Ru [Fm-3m], in tension along [111], other stresses relaxed by DFT (r2SCAN) (remark: past the first instability in r2SCAN) => d(Ru–Ru) (most elongated Ru–Ru bond, tensile strain ε = 20%) 3.023 Å, d(Ru–Ru) (most elongated Ru–Ru bond, tensile strain ε = 22.5%) 3.068 Å, d(Ru–Ru) (most elongated Ru–Ru bond, tensile strain ε = 25%) 3.114 Å